DFT results

r2SCAN+rVV10 run on rhombohedral HfO2 (111) slab model (space group R3, No. 146, 2 cation layers, no substrate), orientation given for a 5.1 × 5.1 × 5.1 Å bulk cell, uncapped, face labels follow the film's initial, as-cut polarization (remark: not checked against measurements; the film left that phase as it relaxed, and what it became depends on the search) finished: ECoN in cation layer 1 (numbered from the positive face of the polarization) = 6.9, ECoN in cation layer 2 (numbered from the positive face of the polarization) = 6.9
r2SCAN+rVV10 run on a free-standing (101) film of 5 cation layers cut from tetragonal (P42/nmc) Hf0.5Zr0.5O2, indexed on a 3.6 × 3.6 × 5.2 Å cell, Hf and Zr in alternate planes, with 1 HF taken up on each face per 45 Å² cell (remark: not checked against measurements; sensitive to the arrangement of H) finished: eff. coordination no., cation layer 1 from the higher-vacuum-level side = 5.9, eff. coordination no., cation layer 2 from the higher-vacuum-level side = 6.8, eff. coordination no., cation layer 3 from the higher-vacuum-level side = 6.8, eff. coordination no., cation layer 4 from the higher-vacuum-level side = 6.8, eff. coordination no., cation layer 5 from the higher-vacuum-level side = 5.9